{"formula": "CaMg₂Bi₂(0001) with a ZrS₂(0001) overlayer", "xc": "r2SCAN+rVV10", "ideal work of separation (W_sep) [J m-2]": 0.654, "closest atomic contact across the interface [Å]": 2.56, "interface dipole (ID) [eV]": 1.69}
{"formula": "MgBe₂N₂(10-11) with an Ac(100) overlayer", "xc": "r2SCAN+rVV10", "remark": "this method failed a lab check: work of separation", "ideal work of separation (W_sep) [J m-2]": 0.582}
{"formula": "ZnSb(100) with a tetragonal BaTiO₃(100) overlayer", "xc": "r2SCAN+rVV10", "ideal work of separation (W_sep) [J m-2]": 0.372, "closest atomic contact across the interface [Å]": 3.01, "interface dipole (ID) [eV]": 0.534}
{"formula": "Cs₂S(001)/AgGaS₂(101) interface, coincidence cell 2", "xc": "r2SCAN+rVV10 with HSE06 band edges", "valence band discontinuity ΔE_v (positive if higher in Cs₂S) [eV]": 0.630, "conduction band discontinuity ΔE_c (positive if higher in Cs₂S) [eV]": 1.58}
{"formula": "MgI₂/HfSSe bilayer", "xc": "HSE06 with r2SCAN's spin-orbit shift", "calculated energy gap of HfSSe [eV]": 1.41, "calculated energy gap of MgI₂ [eV]": 4.25}
{"formula": "GaO₂H(100) with a Cu(110) overlayer", "xc": "r2SCAN+rVV10", "closest atomic contact across the interface [Å]": 2.13, "interface dipole (ID) [eV]": 0.653}
{"formula": "TaIrTe₄(001) with a MoB₂(10-14) overlayer", "xc": "r2SCAN+rVV10", "ideal work of separation (W_sep) [J m-2]": 0.818, "closest atomic contact across the interface [Å]": 2.70, "contact potential difference Φ(MoB₂) − Φ(TaIrTe₄) [eV]": 0.209}
{"formula": "HfSe3 on MoS2", "xc": "HSE06 with r2SCAN's spin-orbit shift", "calculated energy gap of MoS₂ [eV]": 2.07, "calculated energy gap of HfSe₃ [eV]": 1.05}